First-principles data

Formula	Symmetry	System	Functional	Result
ScGa3O6	Cm, #8	-	DFT (PBEsol)	formation energy per atom -2.3 eV per atom
BaCaTi2O6	P4mm	+1% biaxial strain in the (001) plane	DFT (PBE)	perpendicular strain ε⊥ along the (001) normal -2.644 %